Simulation summary

antipolar Pbca-ZrO2 with 6.25% of the host cations replaced by scandium and 1.56% of the oxygen sites left vacant to compensate, clamped to the polar phase's (001) plane at +3% biaxial strain, in its own lowest orientation, one quasi-random Zr30Sc2O63 cell by GGA-PBEsol (remark: not checked against measurements) -> energy relative to the polar Pca21 film -21.8 meV per formula unit
polar orthorhombic ZrO2 (space group 29) with cation-site Y at 6.25% and compensating O vacancies on 1.56% of the O sublattice, clamped to the polar phase's (111) plane at 0% biaxial strain, in its own lowest orientation, one quasi-random Zr30Y2O63 cell by HSE06 on r2SCAN+rVV10 geometries (remark: not checked against measurements) -> energy relative to the polar Pca21 film 0.0 meV per formula unit
charge-compensated Mg-doped tetragonal HfO2 (P42/nmc) with Mg on 3.12% of cation sites and vacancies on 1.56% of O sites, clamped to the polar phase's (111) plane at -1% biaxial strain, in its own lowest orientation, one quasi-random Hf31MgO63 cell by HSE06 on r2SCAN+rVV10 geometries (remark: the same calculation in r2SCAN+rVV10 missed its lab check; the tetragonal cell is distorted, and is tetragonal only on average) -> energy relative to the polar Pca21 film 42.1 meV per formula unit
charge-compensated Ca-doped tetragonal ZrO2 (P42/nmc) with Ca on 3.12% of cation sites and vacancies on 1.56% of O sites, clamped to the polar phase's (111) plane at -3% biaxial strain, in its own lowest orientation, one quasi-random Zr31CaO63 cell by GGA-PBEsol (remark: the same calculation in r2SCAN+rVV10 missed its lab check; the tetragonal cell is distorted, and is tetragonal only on average) -> energy relative to the polar Pca21 film -40.5 meV per formula unit
ZrO2 with the monoclinic P21/c crystal structure, clamped to the polar phase's (001) plane at +1% biaxial strain, in its own lowest orientation by LDA (remark: not checked against measurements) -> energy relative to the polar Pca21 film -41.2 meV per formula unit
charge-compensated Ca-doped tetragonal HfO2 (P42/nmc) with Ca on 3.12% of cation sites and vacancies on 1.56% of O sites, clamped to the polar phase's (111) plane at +1% biaxial strain, in its own lowest orientation, one quasi-random Hf31CaO63 cell by GGA-PBEsol (remark: the same calculation in r2SCAN+rVV10 missed its lab check; the tetragonal cell is distorted, and is tetragonal only on average) -> energy relative to the polar Pca21 film 39.9 meV per formula unit
polar orthorhombic (Pca21) HfO2, clamped to the polar phase's (011) plane at +3% biaxial strain, in its own lowest orientation by HSE06 on r2SCAN+rVV10 geometries (remark: not checked against measurements) -> energy relative to the polar Pca21 film 0.0 meV per formula unit
antipolar orthorhombic (Pbca) Hf0.5Zr0.5O2 with Ca on 3.12% of the cation sites and compensating vacancies on 1.56% of the O sites, clamped to the polar phase's (001) plane at -3% biaxial strain, in its own lowest orientation, one quasi-random Zr16Hf15CaO63 cell by r²SCAN (remark: not checked against measurements) -> energy relative to the polar Pca21 film -82.9 meV per formula unit
polar orthorhombic Hf0.5Zr0.5O2 (space group 29) with cation-site La at 6.25% and compensating O vacancies on 1.56% of the O sublattice, clamped to the polar phase's (111) plane at -3% biaxial strain, in its own lowest orientation, one quasi-random Hf15Zr15La2O63 cell by r2SCAN+rVV10 (remark: not checked against measurements) -> energy relative to the polar Pca21 film -1.2 meV per formula unit
antipolar orthorhombic (Pbca) HfO2 with Ba on 3.12% of the cation sites and compensating vacancies on 1.56% of the O sites, clamped to the polar phase's (111) plane at -2% biaxial strain, in its own lowest orientation, one quasi-random Hf31BaO63 cell by r2SCAN+rVV10 (remark: not checked against measurements) -> energy relative to the polar Pca21 film -32.4 meV per formula unit
Hf0.5Zr0.5O2, tetragonal, S.G. P42/nmc, 6.25% of cation sites occupied by Ce, clamped to the polar phase's (001) plane at -2% biaxial strain, in its own lowest orientation, one quasi-random Hf15Zr15Ce2O64 cell by GGA-PBEsol (remark: the same calculation in r2SCAN+rVV10 missed its lab check) -> energy relative to the polar Pca21 film 26.8 meV per formula unit
polar orthorhombic (Pca21) HfO2 with Ti on 6.25% of the cation sites, clamped to the polar phase's (111) plane at 0% biaxial strain, in its own lowest orientation, one quasi-random Hf30Ti2O64 cell by GGA-PBEsol (remark: not checked against measurements) -> energy relative to the polar Pca21 film 0.0 meV per formula unit
monoclinic (P21/c) ZrO2 with Ba on 3.12% of the cation sites and compensating vacancies on 1.56% of the O sites, clamped to the polar phase's (111) plane at +1% biaxial strain, in its own lowest orientation, one quasi-random Zr31BaO63 cell by LDA (remark: not checked against measurements) -> energy relative to the polar Pca21 film 22.6 meV per formula unit
charge-compensated Y-doped tetragonal Hf0.5Zr0.5O2 (P42/nmc) with Y on 6.25% of cation sites and vacancies on 1.56% of O sites, clamped to the polar phase's (001) plane at -3% biaxial strain, in its own lowest orientation, one quasi-random Hf15Zr15Y2O63 cell by LDA (remark: the same calculation in r2SCAN+rVV10 missed its lab check) -> energy relative to the polar Pca21 film -29.8 meV per formula unit
Si-substituted Pca2₁ HfO2, 6.25% of cation sites, clamped to the polar phase's (111) plane at +1% biaxial strain, in its own lowest orientation, one quasi-random Hf30Si2O64 cell by LDA (remark: not checked against measurements) -> energy relative to the polar Pca21 film 0.0 meV per formula unit
antipolar orthorhombic (Pbca) HfO2 with Al on 6.25% of the cation sites and compensating vacancies on 1.56% of the O sites, clamped to the polar phase's (001) plane at +2% biaxial strain, in its own lowest orientation, one quasi-random Hf30Al2O63 cell by r2SCAN+rVV10 (remark: not checked against measurements) -> energy relative to the polar Pca21 film 0.2 meV per formula unit
charge-compensated Gd-doped tetragonal Hf0.5Zr0.5O2 (P42/nmc) with Gd on 6.25% of cation sites and vacancies on 1.56% of O sites, clamped to the polar phase's (111) plane at +1% biaxial strain, in its own lowest orientation, one quasi-random Hf15Zr15Gd2O63 cell by HSE06 on r2SCAN+rVV10 geometries (remark: the same calculation in r2SCAN+rVV10 missed its lab check; the tetragonal cell is distorted, and is tetragonal only on average) -> energy relative to the polar Pca21 film 22.9 meV per formula unit
tetragonal (P42/nmc) ZrO2 with Ge on 6.25% of the cation sites, clamped to the polar phase's (111) plane at -1% biaxial strain, in its own lowest orientation, one quasi-random Zr30Ge2O64 cell by HSE06 on r2SCAN+rVV10 geometries (remark: the same calculation in r2SCAN+rVV10 missed its lab check) -> energy relative to the polar Pca21 film -20.5 meV per formula unit
polar orthorhombic Hf0.5Zr0.5O2 (space group 29) with cation-site Sc at 6.25% and compensating O vacancies on 1.56% of the O sublattice, clamped to the polar phase's (111) plane at 0% biaxial strain, in its own lowest orientation, one quasi-random Hf15Zr15Sc2O63 cell by GGA-PBEsol (remark: not checked against measurements) -> energy relative to the polar Pca21 film -0.2 meV per formula unit
antipolar o-Hf0.5Zr0.5O2 (Pbca) with Ti substituted at 6.25% of the cation sites, clamped to the polar phase's (111) plane at +3% biaxial strain, in its own lowest orientation, one quasi-random Hf15Zr15Ti2O64 cell by HSE06 on r2SCAN+rVV10 geometries (remark: not checked against measurements) -> energy relative to the polar Pca21 film 36.1 meV per formula unit
charge-compensated Sr-doped tetragonal ZrO2 (P42/nmc) with Sr on 3.12% of cation sites and vacancies on 1.56% of O sites, clamped to the polar phase's (111) plane at 0% biaxial strain, in its own lowest orientation, one quasi-random Zr31SrO63 cell by LDA (remark: the same calculation in r2SCAN+rVV10 missed its lab check) -> energy relative to the polar Pca21 film 4.0 meV per formula unit
Ti-substituted Pca2₁ ZrO2, 6.25% of cation sites, clamped to the polar phase's (111) plane at -2% biaxial strain, in its own lowest orientation, one quasi-random Zr30Ti2O64 cell by GGA-PBEsol (remark: not checked against measurements) -> energy relative to the polar Pca21 film -0.4 meV per formula unit
o-Hf0.5Zr0.5O2 (Pca2₁, polar), clamped to the polar phase's (111) plane at -1% biaxial strain, in its own lowest orientation, one quasi-random Hf16Zr16O64 cell by r2SCAN+rVV10 (remark: not checked against measurements) -> energy relative to the polar Pca21 film 0.0 meV per formula unit
antipolar Pbca-HfO2 with 3.12% of the host cations replaced by strontium and 1.56% of the oxygen sites left vacant to compensate, clamped to the polar phase's (001) plane at -1% biaxial strain, in its own lowest orientation, one quasi-random Hf31SrO63 cell by HSE06 on r2SCAN+rVV10 geometries (remark: not checked against measurements) -> energy relative to the polar Pca21 film -21.5 meV per formula unit
polar orthorhombic ZrO2 (space group 29) with cation-site Al at 6.25% and compensating O vacancies on 1.56% of the O sublattice, clamped to the polar phase's (001) plane at +2% biaxial strain, in its own lowest orientation, one quasi-random Zr30Al2O63 cell by GGA-PBEsol (remark: not checked against measurements; the polar phase is strongly distorted) -> energy relative to the polar Pca21 film -10.1 meV per formula unit
monoclinic (P21/c) ZrO2 with Gd on 6.25% of the cation sites and compensating vacancies on 1.56% of the O sites, clamped to the polar phase's (001) plane at 0% biaxial strain, in its own lowest orientation, one quasi-random Zr30Gd2O63 cell by LDA (remark: not checked against measurements) -> energy relative to the polar Pca21 film -19.8 meV per formula unit
antipolar Pbca-Hf0.5Zr0.5O2 with 6.25% of the host cations replaced by gallium and 1.56% of the oxygen sites left vacant to compensate, clamped to the polar phase's (001) plane at 0% biaxial strain, in its own lowest orientation, one quasi-random Hf15Zr15Ga2O63 cell by r²SCAN (remark: not checked against measurements) -> energy relative to the polar Pca21 film 3.4 meV per formula unit